Crystal, Space group, System, Method, Remark, Result, observed
LiCd2GaTe4, I-4, -, MACE-MPA-0 (machine-learned potential), -, elastic constant C44 17.64 GPa; Poisson's ratio (Hill average) 0.308; longitudinal speed of sound in a polycrystal 3.000 km/s; transverse speed of sound in a polycrystal 1.580 km/s; elastic Debye temperature 163.1 K, -
Ni5Mn3, I4/mmm, -, MS-B86bl, doubtful: it includes the strain energy of another functional's geometry, formation energy -0.12 eV per atom, -
ZrTi3B2, P1, P1 order with 46% unlike pairs, PET-OMat-S (machine-learned potential), -, shear modulus (Hill average) 74.31 GPa; Young's modulus (Hill average) 188.1 GPa; highest zone-centre vibration of the computed cell 726.1 cm⁻¹; energy relative to the Cm order -3.788 meV/atom; Poisson's ratio (Hill average) 0.266; longitudinal speed of sound in a polycrystal 6.798 km/s, -
Hf2Sn3S10, C2/m, -, HSE06+D3(BJ), -, calculated smallest direct gap 1.787 eV, -
COSe, R3m, +3% biaxial strain in the (10-10) plane, LDA, -, lowest optical phonon at the zone centre (negative if imaginary) 88.19 cm⁻¹, -
Mg2Co2Si, P4/mbm, on the lattice of Mg2Co2Ge, GGA-PBEsol, -, bulk modulus 99 GPa, -
CoNi2Si2, I4/mmm, on the lattice of WNi2Si2, PBEsol+SOC, -, calculated band gap 0.00 eV, -
La2Mo2C3, C2/m, -, GGA-PBEsol, -, formation energy -0.23 eV per atom, -
Ti4CrN5, I4/mmm, -, GGA-PBEsol, -, net magnetic moment 0.22 μB per atom, -
WO3, P-421m, +3% shear strain between [110] and [001], GGA-PBEsol, -, mean electron effective mass 0.33 electron masses, "unstrained WO3 (P21/c): electron mass 0.9 m_e (298 K, approximate value)"
In7Te, Fm-3m, -, r²SCAN, "doubtful: the k-mesh, or the interpolation on it, may be too coarse", density of states within about 0.2 eV of the Fermi level 0.347 states/eV per atom, -
BiFeO3, P4mm, +3% uniaxial strain along [100], rev-vdW-DF2, doubtful, hole mass (harmonic mean over directions) 2.379 m_e, -
KNa2VSe4, I-42m, -, HSE, -, formation energy -1.06 eV per atom, -
tellurium, Pm-3m, -, HSE03, -, bulk modulus 58 GPa, Te (P3121): bulk modulus 23 GPa (measurement temperature between 1 and 300 K)
V3MnSe8, R-3m, -, PBEsol+DMFT, not the ground state, largest lasting moment of a d shell in the paramagnet 3.023 μB; largest instantaneous moment of a d shell 3.282 μB, -
C10H10O4Te2, P-1, -, GGA-PBEsol, doubtful: it includes the strain energy of another functional's geometry, formation energy -0.27 eV per atom, -